PBEsol at r2SCAN's lattice gives the Be_Ga–F_N center in gallium mononitride (q = +1, point group Cs) a mean Be–N distance (defect Be to 3 N neighbours) of 1.711 Å and a mean F–Ga distance (defect F to 3 Ga neighbours) of 2.127 Å.
HSE06 at r2SCAN's lattice predicts that Be_Al in aluminium nitride (C3v-symmetric defect, net charge 0) has a mean Be–N distance (defect Be to 3 N neighbours) of 1.720 Å.